compound  symmetry  system  theory  result  experiment
cubic perovskite cesium magnesium fluoride  -  initial space group I4/mcm  hybrid DFT (HSE06)  relative energy vs. the Pm-3m polymorph 0.00 meV/atom  -
Nb4W2RuCu  No. 166  -  DFT (LDA)  DOS near EF (about ±0.2 eV) 0.604 states/eV per atom  -
CdSiP2  P-4m2  -  DFT (PBEsol)  E_form -0.11 eV per atom  CdSiP2 (I-42d): formation enthalpy = -108.8 kJ/mol
ZnIn4Sb4S  No. 160  -  DFT (r2SCAN)  E_form -0.28 eV per atom  -